| crystal | symmetry | case | method | result |
|---|---|---|---|---|
| RuCoNi | P3m1 | +3% biaxial strain in the (0001) plane, other dimensions held | PBEsol | avg. NN distance rNN 2.512 Å; shortest Co–X distance (X in the first shell) 2.501 Å; maximum first-shell bond length around cobalt 2.634 Å |
| HfSeTe | - | sheet, +3.6% biaxial strain in its plane | PBE | avg. NN distance rNN 2.784 Å; thickness t measured between outermost atomic centres 3.566 Å; shortest Hf–X distance (X in the first shell) 2.717 Å; maximum first-shell bond length around hafnium 2.925 Å |
| Hf4CO3 | Pmmm | on the lattice of Hf4CN3 | PBE | avg. NN distance rNN 2.252 Å; mean distance d_avg of the 6 nearest atoms from the O site 2.295 Å |
| magnesium metastannate | R32 | on the lattice of CdSnO3 | PBEsol | avg. NN distance rNN 2.145 Å; mean distance d_avg of the 6 nearest atoms from the Mg site 2.261 Å |
| Hf2ZrTiO8 | Pm | +3% biaxial strain in the (001) plane, other dimensions held | PBEsol | avg. NN distance rNN 2.022 Å; shortest Hf–X distance (X in the first shell) 2.044 Å; maximum first-shell bond length around hafnium 2.392 Å |
| AuNi3 | R-3m | on the lattice of AuCu3 | PBEsol | avg. NN distance rNN 2.513 Å; mean distance d_avg of the 12 nearest atoms from the Ni site 2.622 Å |
| YInSc2Al2N6 | C2 | +1.6% uniaxial strain along [010], other dimensions held | PBE | avg. NN distance rNN 2.150 Å; shortest In–X distance (X in the first shell) 2.259 Å; maximum first-shell bond length around indium 2.419 Å |
| Zn3TlPAs2 | P-6m2 | +1% biaxial strain in the (0001) plane, other dimensions held | r²SCAN | avg. NN distance rNN 2.521 Å; shortest P–X distance (X in the first shell) 2.305 Å; maximum first-shell bond length around phosphorus 2.421 Å |
| gallium(II) sulfide | - | sheet, +0.5% uniaxial strain in its plane, at right angles to a shortest lattice vector | PBE | avg. NN distance rNN 2.372 Å; thickness t measured between outermost atomic centres 4.664 Å; shortest Ga–X distance (X in the first shell) 2.372 Å; maximum first-shell bond length around gallium 2.479 Å; in-plane strain perpendicular to the loading direction -0.129 % |
| BiAsSe2Te | - | sheet, -2% biaxial strain in its plane | PBE | avg. NN distance rNN 2.801 Å; thickness t measured between outermost atomic centres 7.197 Å; shortest Te–X distance (X in the first shell) 2.971 Å; maximum first-shell bond length around tellurium 3.253 Å |
| zinc-blende CdTe | F-43m | +2.4% uniaxial strain along [110], other dimensions held | r²SCAN | avg. NN distance rNN 2.857 Å; shortest Cd–X distance (X in the first shell) 2.857 Å; maximum first-shell bond length around cadmium 2.869 Å |
| MgCd2ZnO4 | Pm | +3.6% shear strain between [100] and [010] | r²SCAN | avg. NN distance rNN 2.025 Å; shortest Mg–X distance (X in the first shell) 1.954 Å; maximum first-shell bond length around magnesium 1.991 Å |
| hafnium ditelluride | - | sheet | LDA | avg. NN distance rNN 2.837 Å; thickness t measured between outermost atomic centres 3.543 Å; unit cell dimension a 3.839 Å; mean distance d_avg of the 6 nearest atoms from the Hf site 2.837 Å |
| Ni2PCl | P3m1 | on the lattice of Mn2PCl | PBEsol | avg. NN distance rNN 2.230 Å; mean distance d_avg of the 4 nearest atoms from the Ni site 2.311 Å |
| ordered In0.25Ga0.75Te | P3m1 | on the lattice of InGa3Se4 | PBE+D3(BJ) | avg. NN distance rNN 2.536 Å; mean distance d_avg of the 3 nearest atoms from the Te site 2.629 Å |
| bulk Janus 3R-MoSSe | - | +3% uniaxial strain along [11-20], other dimensions held | PBE+D3(BJ) | avg. NN distance rNN 2.442 Å; shortest S–X distance (X in the first shell) 2.402 Å; maximum first-shell bond length around sulfur 2.422 Å |
| Ba3TaSn2O9 | P4/mmm | on the lattice of Ba3TaTi2O9 | PBE | avg. NN distance rNN 2.183 Å; mean distance d_avg of the 6 nearest atoms from the Sn site 2.054 Å |
| HfTaSe4 | P-3m1 | +2.4% shear strain between [11-20] and [0001] | rev-vdW-DF2 | avg. NN distance rNN 2.637 Å; shortest Ta–X distance (X in the first shell) 2.626 Å; maximum first-shell bond length around tantalum 2.630 Å |
| Cs2CuBiCl6 | Fm-3m | on the lattice of Cs2CuInCl6 | PBEsol | avg. NN distance rNN 2.652 Å; mean distance d_avg of the 6 nearest atoms from the Bi site 2.664 Å |
| EuBi3 | P4/mmm | on the lattice of EuSn3 | PBEsol | avg. NN distance rNN 3.309 Å; mean distance d_avg of the 12 nearest atoms from the Bi site 3.310 Å |
| Nb2MnCoSb2 | R3m | +3% uniaxial strain along [11-20], other dimensions held | PBE | avg. NN distance rNN 2.554 Å; shortest Nb–X distance (X in the first shell) 2.476 Å; maximum first-shell bond length around niobium 3.045 Å |
| ScGaO3 | C2/m | on the lattice of GdGaO3 | PBEsol | avg. NN distance rNN 1.988 Å; mean distance d_avg of the 7 nearest atoms from the Sc site 2.294 Å |
| Ba2SnTiO6 | Amm2 | +1% biaxial strain in the (001) plane, other dimensions held | PBEsol | avg. NN distance rNN 2.129 Å; shortest Ti–X distance (X in the first shell) 1.847 Å; maximum first-shell bond length around titanium 1.971 Å |
| GeSc2Se2Te2 | Imm2 | -3% uniaxial strain along [001], other dimensions held | PBE | avg. NN distance rNN 2.690 Å; shortest Te–X distance (X in the first shell) 2.805 Å; maximum first-shell bond length around tellurium 2.992 Å |
| K2BiNbO6 | Pmm2 | on the lattice of K2TaNbO6 | r²SCAN | avg. NN distance rNN 2.117 Å; mean distance d_avg of the 6 nearest atoms from the Bi site 2.024 Å |
| ZrMoN2 | R-3m | +5.4% shear strain between [11-20] and [0001] | PBE | avg. NN distance rNN 2.177 Å; shortest N–X distance (X in the first shell) 2.171 Å; maximum first-shell bond length around nitrogen 2.281 Å |
| cubic cesium lead bromide | Pm-3m | +1.5% biaxial strain in the (001) plane, other dimensions held | LDA | avg. NN distance rNN 3.156 Å; shortest Cs–X distance (X in the first shell) 4.122 Å; maximum first-shell bond length around cesium 4.153 Å |
| Ta3GeSi5 | Cm | on the lattice of W3GeSi5 | PBE | avg. NN distance rNN 2.623 Å; mean distance d_avg of the 10 nearest atoms from the Ta site 2.650 Å |
| InAl5N6 | P3m1 | +3.6% shear strain between [1-100] and [11-20] | PBEsol | avg. NN distance rNN 1.907 Å; shortest Al–X distance (X in the first shell) 1.876 Å; maximum first-shell bond length around aluminum 1.931 Å |
| Cd2ZnSeTe2 | Imm2 | +6.75% shear strain between [010] and [001] | LDA | avg. NN distance rNN 2.607 Å; shortest Cd–X distance (X in the first shell) 2.622 Å; maximum first-shell bond length around cadmium 2.771 Å |
| InGaNAs | R3m | +2% uniaxial strain along [0001], other dimensions held | PBE | avg. NN distance rNN 2.170 Å; shortest Ga–X distance (X in the first shell) 1.977 Å; maximum first-shell bond length around gallium 1.977 Å |
| BaSrIn2O5 | Cc | +1.5% uniaxial strain along [100], other dimensions held | PBE | avg. NN distance rNN 2.220 Å; shortest In–X distance (X in the first shell) 2.053 Å; maximum first-shell bond length around indium 2.396 Å |